Calculated properties

RPBE//rev-vdW-DF2 run on AlF2* dissociation to AlF* + F* on the RhAl(110) surface exposing both Al and Rh finished: E_a from the adsorbed reactant = 0.79 eV
r²SCAN+rVV10//rev-vdW-DF2 run on an adlayer of RhCp on Rh(211), 1.07 nm² cell (remark: not checked against measurements; at best metastable in rev-vdW-DF2; a forced packing, past saturation; the slab's lower magnetic state isn't used) finished: mean reaction energy per adsorbate for forming the adlayer from Rh(s), CH4(g) and H2(g), at 4.7 nm⁻² = 5.96 eV
r²SCAN-D4//ωB97X-D3(BJ) run on the gas-phase dissociative ionization e⁻ + Ti(iPr)(OMe)3 → Ti(OMe)3 + iPr⁺ + 2 e⁻ (remark: not checked against measurements) finished: E_th (thermochemical, 0 K) = 9.52 eV
DFT (PBEsol) run on Σ5 (210)[001] symmetric tilt grain boundary in bcc W (remark: the same calculation in r2SCAN missed its lab check) finished: grain boundary formation energy = 2.702 J m-2
transition-state theory on ωB97M-V//r²SCAN+rVV10 run on OH-terminated amorphous HfO2 (6.7 OH nm⁻²), tetrakis(dimethylamido)hafnium adsorbed on a full inhibitor layer of (dimethylamino)trimethylsilane (bound by SiMe3(NMe2) + H* → SiC3H9* + C2H7N; 2.5 per nm²), less one molecule per cell,, lateral cell area: 1.19 nm² (remark: not checked against measurements; one patch of a glass that a learned potential made; with estimated vibrations) finished: activation energy for molecular desorption from the Arrhenius equation at 250 °C = 1.03 eV, log10 k_des (k_des in s⁻¹) for desorption of the intact molecule at 150 °C = 6.8, log10 k_des (k_des in s⁻¹) for desorption of the intact molecule at 250 °C = 9.1, log10 k_des (k_des in s⁻¹) for desorption of the intact molecule at 350 °C = 10.7
rev-vdW-DF2//r²SCAN+rVV10 run on OH-terminated amorphous SiO2 (4.1 OH nm⁻²), reaction Ru(PhEt)(Et-chd) → Ru(PhEt)* + Et-chd (Ru(PhEt)(Et-chd) = (1-ethyl-1,4-cyclohexadiene)(ethylbenzene)ruthenium) at a full inhibitor layer of acetic acid (bound by AcOH + OH* → C2H3O2* + H2O; 3.4 per nm²), less one molecule per cell,, lateral cell area: 1.45 nm² (remark: not checked against measurements; one patch of a glass that a learned potential made; the separated products may be too high; the slab has a lower form) finished: reaction energy from the separated reactants to the separated products = 1.15 eV
transition-state theory on rev-vdW-DF2//r²SCAN+rVV10 run on Cu(111) (clean surface), reaction [C4H10N]* + HfCl4 → Cl* + [C4H10N]HfCl3 at a full inhibitor layer of butylamine (bound by BuNH2 → C4H10N* + ½ H2; 6.1 per nm²), supercell area 1.48 nm², p_gas = 10 Pa (remark: not checked against measurements; from a constrained structure, not a true saddle; the final products' energy is unknown; with estimated vibrations) finished: common logarithm of the net per-site reaction rate in s⁻¹ at 150 °C, competition from other reactions ignored = -31.2, common logarithm of the net per-site reaction rate in s⁻¹ at 250 °C, competition from other reactions ignored = -25.2, common logarithm of the net per-site reaction rate in s⁻¹ at 350 °C, competition from other reactions ignored = -21.1
r²SCAN with half a core hole run on amorphous InGaZnO4, O atom (neighbours Ga at 1.89 Å (which has 5 O), Zn at 2.11 Å (4 O), In at 2.18 Å (6 O), In at 2.20 Å (6 O)), defect-free, melt-quenched sample 4, broadened by 1 eV, energy scale aligned to the experimental peak of ZnO (remark: not checked against measurements; a learned potential made the glass) finished: maximum cross-section σ_max of the 1st of 3 O K-edge absorption peaks = 0.95 Mb, O K-edge absorption cross section at the 2nd of 3 peaks = 0.92 Mb, peak absorption cross section σ_peak at the oxygen K edge (3rd peak out of 3) = 0.94 Mb
PBEsol on HSE06 geometries run on SiO2/4H-SiC(11-20) structure after nitridation, Si dangling bond (backed by two C and one N) (charge -1; 0.4 Å into the 4H-SiC from the interface; nearest its centre are Si at 0.0 Å, N at 1.9 Å and C at 2.1 Å) in a stack (remark: atoms' shifts narrowly missed their lab check; one small model of the interface) finished: initial-state ΔBE(Si 2p) due to the defect (avg. of 2 atoms, higher ΔBE of 2 site types 3.2 Å from defect center) = -0.56 eV, mean initial-state Si 2p core-level shift (CLS) in binding energy due to the defect for 2 atoms at 3.3 Å from its centre = -0.61 eV, defect-induced initial-state N 1s core-level shift for one atom 3.4 Å from the defect center = -0.53 eV, defect-induced initial-state O 1s core-level shift for one atom 3.4 Å from the defect center = -0.51 eV, defect-induced initial-state O 1s core-level shift for one atom 3.5 Å from the defect center = -0.42 eV, defect-induced initial-state C 1s core-level shift for one atom 3.6 Å from the defect center = -0.46 eV
DFT (PBEsol) run on cubic Mo [Im-3m], substitutional Cr on the Mo site at the 1/2⟨111⟩ screw dislocation, dislocation with b = 1/2⟨111⟩ lying along ⟨111⟩, defect–image distance 8.1 Å along the line finished: shortest interatomic distance to Cr in the bulk crystal = 2.68 Å, net charge on the chromium atom from Löwdin population analysis, in the bulk = 0.32 e
r²SCAN with HSE06 band edges run on ZrO2 [Pca21], interstitial As (remark: a lower state may be missing; the guest may have taken a host atom's site; the host's gap may be too narrow) finished: transition level ε(+1/−3) measured from the VBM = 3.56 eV, transition level ε(+1/−3) measured down from the CBM = 1.94 eV
binary-encounter-Bethe (BEB) theory on Hartree-Fock orbitals with an ωB97M-V threshold run on gaseous ZrF4(NMe3), name: tetrafluoro(trimethylamine)zirconium (remark: not checked against measurements; Hartree-Fock's electronic state may differ from DFT's) finished: total electron impact ionisation cross-section at 12 eV = 0.121 Å², total electron impact ionisation cross-section at 15 eV = 0.428 Å², total electron impact ionisation cross-section at 20 eV = 2.72 Å², total electron impact ionisation cross-section at 30 eV = 7.99 Å², total electron impact ionisation cross-section at 50 eV = 13.4 Å², total electron impact ionisation cross-section at 70 eV = 15.5 Å²
optB88-vdW//rev-vdW-DF2 run on CH3NCH_ad → CH3NC_ad + H_ad on RhSi(011) (MnP-type, Si-terminated, axes b < a < c) (remark: the same calculation in rev-vdW-DF2 missed its lab check) finished: E_a from the adsorbed reactant = 1.21 eV
optB86b-vdW run on bilayer HfS2 stacked AbC AcB with one layer rotated in plane by 180°, sites labeled bottom to top, uppercase for anions and lowercase for cations (remark: not checked against measurements) finished: potential step (top vacuum minus bottom vacuum) = 46.3 mV, ω_shear (rigid layers) = 13.4 1/cm, rigid-layer breathing mode frequency = 31.3 1/cm, ΔV (electrostatic potential averaged over atomic sites, top layer − bottom layer) = 37.8 mV
HISS + transition-state theory with a kT/h prefactor run on regular Hf-O bond near the interface of amorphous HfO2 on monolayer WSe2, 2.4 Å into the amorphous HfO2 from interface 1, total charge 0, reaction: Hf-O + H2O → Hf-OH + H-O (remark: one path at one site in one model; not checked against measurements) finished: decadic logarithm of the forward rate constant in 1/s, corrected for zero-point energy, at 125 °C = 0.2, decadic logarithm of the forward rate constant in 1/s, corrected for zero-point energy, at 400 °C = 5.6
DFT-LDA run on polar orthorhombic ZrO2 (space group Pca2_1) with 12.5% of the cations replaced by Al and 12.5% by Nb, zero external stress, one Zr24Al4Nb4O64 SQS supercell, one domain, index 1 for the long axis and 3 for the polar axis, pointing along P relative to fluorite (remark: not checked against measurements; uncertain, as one strain is very soft) finished: d33 = -2.8 pm/V, d31 = -6.0 pm/V, d32 = -2.5 pm/V, d15 = -3.3 pm/V, d24 = 17.7 pm/V